First-principles data

[r2SCAN] TiWMoAl9 in Fmm2, Si substituting for Al (Si_Al) (next to 8 Al, 1 Mo, 1 Ti and 2 W), substituted fraction x = 1/27: substitution energy = 0.69 eV
[r2SCAN] SrMg2Au in Cmcm, (110) slab, thickness t = 16.4 Å: mean distance to the nearest neighbour = 2.875 Å, distance between the film's outermost nuclei = 14.94 Å, shortest distance between two atoms = 2.700 Å